First-principles data

According to r2SCAN, trigonal lithium vanadium rhenium oxide (LiV₂ReO₉) (No. 164) has a static relative permittivity of 6.8.
According to r2SCAN+rVV10, rhombohedral LuScH₂Cl₂ (No. 160) has a formation energy of -1.61 eV per atom.
At the r2SCAN level, cubic Li-Mg-In compound LiMg₂In (No. 225) shows a crystal density of 3.43 g/cm3, an E_hull (compound itself excluded from the hull) of -3 meV/atom, an E_coh of 2.05 eV per atom and a DOS at EF of 0.27 per eV per atom.
According to r2SCAN, monoclinic lithium lanthanum nitride (LiLa₂N₆) (No. 12) has a lowest optical phonon frequency of 93 1/cm, a highest Γ-point phonon frequency without LO–TO splitting of 1594 1/cm and a root-mean-square vibrational frequency of 548 1/cm.
At the r2SCAN+rVV10 level, trigonal Ba₂GeI₆ (No. 157) shows a calculated smallest valence-to-conduction band separation at the same k-point of 3.05 eV.
At the an independent-particle absorption spectrum (PBE, shifted to HSE06's gap) level, KTe (P63/mmc) (gap: HSE06, wavelength: 589, thickness: 500) shows a calculated energy of the absorption threshold above the fundamental gap of 0.02 eV, a polarization-dependent absorption edge shift of 0.36 eV, an absorption coefficient at 589 nm of 4.48 per μm and a theoretical maximum solar cell efficiency for a film 500 nm thick of 31.4 %.
At the at 0 K, r2SCAN level, hexagonal BaAl(BO₃)F₂ (No. 190) shows a largest linear electro-optic coefficient at constant strain of 1.18 pm/V, a clamped n³r along the optimal direction of 5.3 pm/V and a maximum ratio of clamped n³r to the dielectric constant in the field direction of 0.60 pm/V.
According to r2SCAN, KHS (P4/nmm) has a crystal density of 1.78 g/cm3, an E_hull (compound itself excluded from the hull) of 42 meV/atom and an E_coh of 2.92 eV per atom. Experiment gives KHS (R-3m) a density of 1.69 g/cm³.